Simulation summary

[DFT-PBEsol] MgHfZrAg [P4mm], (110) surface plane, slab thickness = 11.1 Å: density of states within about 0.2 eV of the Fermi energy = 0.983 states/eV per atom
[DFT-HSE06] Sr₃Au₂Sn₂ [C2/m], (001) surface plane, slab thickness = 22.7 Å: density of states within about 0.2 eV of the Fermi energy = 0.550 states/eV per atom
[DFT-r2SCAN] Ti₂Se₃ [P2₁/m], (010) surface plane, slab thickness = 3.5 Å: specific surface energy = 0.5 J/m^2
[DFT-r2SCAN] NiCuAl₂ [Fm-3m]: volume per atom = 12 A^3/atom
[vdW-DF3-opt2] HfCuSn [P4/nmm], Zr_Hf, site fraction 1/8: density of states within about 0.4 eV of the Fermi energy = 0.427 states/eV per atom
[N12] Cs₂In₂As₂O [C2/m], Se_As, site fraction 1/8 (remark: doubtful: it includes the strain energy of another functional's geometry): substitutional energy = -0.5 eV
[DFT-HSE06] Au₂Ag [Cmcm] (remark: doubtful: it includes the strain energy of another functional's geometry): formation enthalpy = 0.0 eV per atom
[AM05] MnAl5 [P21/m]: density of states within about 0.4 eV of the Fermi energy = 0.595 states/eV per atom
[DFT-HSE06] CsRbPdSe₂ [C2/m]: calculated band gap E_g = 1.9 eV
[DFT-HSE06] Zr2Co2Al [Immm], (010) surface, 10.4 Å film: density of states within about 0.2 eV of the Fermi energy = 0.460 states/eV per atom
[DFT-r2SCAN] Sr₂OTe [P4/nmm], neutral v_Sr (10-fold site), cell size N_atoms = 32: calculated largest gap near E_F = 1.133 eV, calculated highest occupied to lowest unoccupied eigenvalue gap = 1.133 eV
[r2SCAN+SOC] MgPb2SSe2 [P3m1], neutral Pb-on-S antisite, 24-atom cell (remark: doubtful: the moment doesn't fit the electron count, so bands are partly filled on this k-mesh): net spin magnetisation per cell = 1.359 Bohr magnetons, highest spin magnetic moment among all atomic sites = 0.238 Bohr magnetons, largest single-atom μ_orb (magnitude) = 0.061 Bohr magnetons
[DFT-r2SCAN] Na₄In₄As₃P [P1]: directional harmonic mean hole mass ⟨1/m_h*⟩⁻¹ = 0.472 m_0, Voigt–Reuss–Hill shear modulus = 15.29 GPa, Hill Young's modulus E_H = 39.63 GPa, mixing enthalpy with respect to C2/m NaInP and C2/m NaInAs = 0.991 meV atom⁻¹, Voigt-Reuss-Hill Poisson ratio ν_VRH = 0.296, polycrystalline longitudinal elastic wave velocity v_l = 3.538 km s⁻¹
[rev-vdW-DF2] ordered PbTe₀.₅Se₀.₅ [Pmmm]: volume per atom = 32 A^3/atom
[DFT-PBEsol] rhombohedral BaBiO3 [R-3], Au substituting for Bi (site 2 of 2), 1 in 6 (remark: doubtful): calculated largest gap near E_F = 0.428 eV
[DFT-PBEsol] Fe₂CoGaC [P2/m], S_C, site fraction 1/6: substitutional energy = 1.2 eV
[DFT-r2SCAN] Rh₅Pt₇ [C2/m]: density of states within about 0.4 eV of the Fermi energy = 1.535 states/eV per atom
[DFT-HSE06] TiPt₂Ga [Pmmn], Al_Ga, site fraction 1/8: density of states within about 0.4 eV of the Fermi energy = 0.392 states/eV per atom
[HSE06+D3(BJ)] HgP2 [P-3m1], neutral Hg vacancy, 27-atom cell, P-rich (remark: doubtful: it includes the strain energy of another functional's geometry): formation enthalpy = 0.7 eV
[MACE-MPA-0 (machine-learned potential)] Pd₅Al₂ [C2/c], Ag_Pd (12-fold site), site fraction 1/20: substitutional energy = 0.6 eV
[HISS] V9Mo2 [C2/m] (remark: doubtful: it relaxed to a cell whose proportions differ from the given one's by over 8%): density of states within about 0.4 eV of the Fermi energy = 0.840 states/eV per atom
[HISS] VW₂Si₆ [C222]: calculated band gap E_g = 0.0 eV
[HISS] MgCoZn11 [P-1], neutral Zn vacancy (next to 1 Co, 1 Mg and 12 Zn), 26-atom cell (remark: doubtful: a label or description may not fit the structure that was computed): density of states within about 0.4 eV of the Fermi energy = 0.227 states/eV per atom
[rVV10] Bi₂Sb₂SeTe₅ [C2/m], neutral v_Bi, cell size N_atoms = 30: mean radial shift ⟨Δr⟩ of the defect's first neighbours (negative if inward) = 0.005 Å, maximum atomic displacement in the host lattice = 0.480 Å
[WC] cubic perovskite CsMnCl₃: highest spin magnetic moment among all atomic sites = 4.248 Bohr magnetons
[PET-OMat-S (machine-learned potential)] YScInN₃ [Pmmn], (010) surface plane, slab thickness = 4.7 Å: specific surface energy = 0.8 J/m^2
[PBEsol+DMFT] Fe₃S [I-4]: largest paramagnetic-state d-shell local moment at long times = 1.426 Bohr magnetons, largest instantaneous d-shell magnetic moment = 2.183 Bohr magnetons, quasiparticle mass enhancement = 2.626
[PBEsol+DMFT] ordered TiSi₀.₇₅Ge₀.₂₅ [P2/m]: largest paramagnetic-state d-shell local moment at long times = 0.115 Bohr magnetons, largest instantaneous d-shell magnetic moment = 1.619 Bohr magnetons
[DFT-r2SCAN] Ta₂NbVO₁₀ [Amm2], neutral Va_O (site 1 of 6), 28-atom simulation cell, with respect to the elemental phases: formation enthalpy = 4.0 eV
[r2SCAN+SOC] Y₂Pd₂Al [P4/mbm]: density of states within about 0.2 eV of the Fermi energy = 0.556 states/eV per atom
[PBEsol+DMFT] Pd7Te [Fm-3m]: largest paramagnetic-state d-shell local moment at long times = 0.095 Bohr magnetons, largest instantaneous d-shell magnetic moment = 0.668 Bohr magnetons
[HLE17] ScBN₂ [P3m1], (11-20) surface plane, slab thickness = 6.1 Å: ionization potential = 3.7 eV